DFT results

DFT-LDA predicts that the (112̄0) surface plane of theta-TaN (P6̄m2, no. 187) (slab thickness = 8.8 Å) has an electronic DOS in a window of about ±0.2 eV centered on the Fermi energy of 0.505 states/eV per atom.